ligand redistribution SiCl<sub>4</sub>(g) + Al(CH<sub>3</sub>)<sub>3</sub>(g) → SiCl<sub>3</sub>CH<sub>3</sub>(g) + Al(CH<sub>3</sub>)<sub>2</sub>Cl(g)
functional: transition-state theory with Eckart tunneling on r²SCAN-D4//ωB97X-D3(BJ)
remark: not checked against measurements
log₁₀[k<sub>∞</sub>(100 °C)/(cm³ molec⁻¹ s⁻¹)]: -25.3
log₁₀[k<sub>∞</sub>(200 °C)/(cm³ molec⁻¹ s⁻¹)]: -23.1
log₁₀[k<sub>∞</sub>(300 °C)/(cm³ molec⁻¹ s⁻¹)]: -21.6
log₁₀[k<sub>∞</sub>(400 °C)/(cm³ molec⁻¹ s⁻¹)]: -20.6